AM05 predicts that Li2IrIn in No. 139 has a calculated electronic band gap of 0.00 eV.

r2SCAN predicts that Bi4Sc5S in No. 71 has a V/N of 25.3 Å³ per atom.

HSE06 predicts that Zn6TiSc5 in No. 71 has a magnetic moment per atom of 0.17 μB per atom.

evGW@r2SCAN gives SnPt4Zr4GeSi2 in No. 6 (-1.2% strain applied along the [001] axis) a calculated smallest direct gap of 1.537 eV.

PBEsol predicts that Ni2RhTa in No. 123 has a bulk modulus K of 260 GPa.

r2SCAN gives NaBaVF6 in P312 (-0.5% biaxial strain in the (0001) plane) a V/N of 16.2 Å³ per atom.

r2SCAN gives HfTi2PdNi3P4 in Pm (at 8 GPa) a maximum first-shell Ni–neighbour separation r_max of 2.848 Å and a dilatation ΔV/V of -4.207 %.

r2SCAN predicts that AuSbSe in No. 12 (4 GPa) has a unit-cell edge length a of 11.66 Å, a lattice constant b of 3.791 Å, a unit-cell parameter c of 6.768 Å, a density ρ of 9.190 g/cm^3, a ⟨dNN⟩ of 2.586 Å and a d_min(Sb–first shell) of 2.640 Å.

r2SCAN predicts that In5BNAs5 in Cm has a density ρ of 5.714 g/cm^3, a ⟨dNN⟩ of 2.304 Å, a unit-cell edge length a of 20.64 Å, a lattice constant b of 4.096 Å, a unit-cell parameter c of 7.084 Å and an angle β between the conventional lattice vectors a and c of 109.1 °.

r2SCAN gives MnFe5GeGa in No. 38 a magnetic moment per atom of 1.79 μB per atom.

BLYP predicts that AlRuSr2O6 in No. 225 (remark: not the ground state) has a calculated electronic band gap of 0.00 eV.

HSE06 gives Ga3ZnTi2 in No. 65 a calculated electronic band gap of 0.00 eV.

PBEsol gives ScAsS2 in No. 15 a N(E) within ~0.2 eV of EF of 0.201 states/eV per atom.

HSE06+D3 gives LuSeCl in No. 59 a calculated electronic band gap of 3.23 eV.

r2SCAN gives Ni5In in No. 189 a magnetic moment per atom of 0.34 μB per atom.

LDA (VWN) predicts that Ni5Pd4PtFe2 in No. 6 has a magnetic moment per atom of 0.88 μB per atom.